Calculated properties

Q: What does DFT (r2SCAN) give for a (01-18)-oriented surface of rhombohedral WTi3C4 (R-3m, rhombohedral)?
A: The surface energy is 1.6 J/m².

Q: What does DFT (r2SCAN) give for the (131) surface of LiSr2Ga7 (C222)?
A: The surface energy is 0.8 J/m².

Task: estimate the DFT (r2SCAN) result for the (120) surface of Ba24Zr5WO36 (P-3).
Answer: surface energy 0.6 J/m²

Q: What does DFT (r2SCAN) give for a (110)-oriented surface of cubic PtGe2 (Fm-3m, cubic)?
A: The surface energy is 0.8 J/m².